First-principles data

Calculations on a HgZnBiI(001) slab (Pmma) with r²SCAN+rVV10 yield a surface energy of 0.18 J/m².
Calculations on an As15Te2S16Br15(100) slab (P1) with r²SCAN+rVV10 yield a surface energy of 0.17 J/m².
With r²SCAN+rVV10, we obtain for the (011) surface of Ba2NiH4 (Pnma) (no spin) a surface energy of 0.80 J/m².
With DFT-r2SCAN, we obtain for a CuNb2O6(001) slab (P2_1/c) a surface energy of 0.71 J/m².